Calculated properties

| formula | space group | system | functional | remark | density of states within about 0.4 eV of the Fermi level [states/eV per atom] |
|---|---|---|---|---|---|
| GaBNSb | R3m, #160 | neutral Sb vacancy defect, supercell of 28 atoms | rev-vdW-DF2 | doubtful: the average over energy may be far from the value at the Fermi level itself, and can even change the other way | 0.132 |